formula  space group  functional  result
CoAs2O6  P-31m  r²SCAN  volumetric mass density 5.70 g/cc; decomposition energy ΔEd (compound minus competing phases) -38 meV per atom; cohesive energy Ec 4.37 eV/atom
Cu3MgMn4O12  Im-3  GGA-PBE  volumetric mass density 5.57 g/cc; decomposition energy ΔEd (compound minus competing phases) 77 meV per atom; cohesive energy Ec 4.65 eV/atom
Li2RuO3  C2/m  r²SCAN  volumetric mass density 5.18 g/cc; decomposition energy ΔEd (compound minus competing phases) -7 meV per atom; cohesive energy Ec 4.71 eV/atom; electronic density of states at the Fermi level N(EF) 0.02 per eV per atom
PaGe2Si  P42/mmc  r²SCAN  volumetric mass density 9.01 g/cc; decomposition energy ΔEd (compound minus competing phases) 35 meV per atom; cohesive energy Ec 5.07 eV/atom; electronic density of states at the Fermi level N(EF) 0.61 per eV per atom